[r²SCAN+rVV10] GaP(110)/RbCl(110): work of separation per unit area = 0.33 J m⁻², shortest nearest-neighbor distance across the interface = 2.44 Å, dipole potential step across the interface = 2.68 eV
[r²SCAN+rVV10] Pm-3m NbRh3(100) on P4/mmm TiAlN2(001) [rock salt (100)]: work of separation per unit area = 3.55 J m⁻², shortest nearest-neighbor distance across the interface = 2.27 Å, contact potential across the interface = 3.03 eV
[r²SCAN+rVV10] Pa-3 RuSe2(100) on Amm2 BaTiO3(100): work of separation per unit area = 0.79 J m⁻², shortest nearest-neighbor distance across the interface = 2.72 Å, dipole potential step across the interface = -0.73 eV
[r²SCAN+rVV10] Pd5B2(100)/TaB2(0001): work of separation per unit area = 4.56 J m⁻², shortest nearest-neighbor distance across the interface = 2.30 Å, contact potential across the interface = -0.07 eV
[r²SCAN+rVV10] Zr2Si(101)/Ti2GaC(0001): work of separation per unit area = 3.56 J m⁻², shortest nearest-neighbor distance across the interface = 2.59 Å, contact potential across the interface = -1.52 eV
[r²SCAN+rVV10] Mg(0001) on LaB6(111) (calcium hexaboride structure): interface separation energy = 1.22 J m⁻², metal–substrate work of adhesion Wa (not exceeding 2σ_metal) = 1.22 J m⁻², Young's contact angle = 33 °, interface distance d_int = 1.80 Å
[r²SCAN+rVV10] La2SiO5(010)/Ba2PCl(0001): work of separation per unit area = 0.61 J m⁻², shortest nearest-neighbor distance across the interface = 2.68 Å, dipole potential step across the interface = -0.63 eV
[r²SCAN+rVV10] MgO(100)/cubic ZnS(110): work of separation per unit area = 0.34 J m⁻², shortest nearest-neighbor distance across the interface = 2.79 Å, dipole potential step across the interface = -0.29 eV
[r²SCAN+rVV10] Pm-3m LaAlO3(110) on Pm-3m Sr3BiN(110): work of separation per unit area = 0.79 J m⁻², shortest nearest-neighbor distance across the interface = 2.51 Å, dipole potential step across the interface = 1.53 eV
[r²SCAN+rVV10] Ga(010) on MoC(10−10) (tungsten carbide structure): interface separation energy = 2.67 J m⁻², Young's contact angle = 0 °, interface distance d_int = 1.72 Å
[r²SCAN+rVV10] Zr3N4(100)/CdAs2O6(10-10): work of separation per unit area = 1.68 J m⁻², shortest nearest-neighbor distance across the interface = 1.78 Å, dipole potential step across the interface = -2.08 eV
[r²SCAN+rVV10] C2/m TiO(201) on P63/mmc Sr(10-11): work of separation per unit area = 1.89 J m⁻², shortest nearest-neighbor distance across the interface = 2.46 Å, contact potential across the interface = 0.01 eV
[r²SCAN+rVV10] Fd-3m YPt2(110) on P63/mmc V2GaC(0001): work of separation per unit area = 4.05 J m⁻², shortest nearest-neighbor distance across the interface = 2.36 Å, contact potential across the interface = -0.41 eV
[r²SCAN+rVV10] AlAs(110)/orthorhombic SrZrO3(001): work of separation per unit area = 1.85 J m⁻², shortest nearest-neighbor distance across the interface = 1.78 Å, dipole potential step across the interface = 2.29 eV
[r²SCAN+rVV10] Ir2P(100)/YN(100) (remark: this method failed a lab check: work of separation): work of separation per unit area = 2.31 J m⁻²
[r²SCAN+rVV10] MoSi2(001)/AgScO2(01-12) (remark: this method failed a lab check: work of separation): work of separation per unit area = 1.99 J m⁻²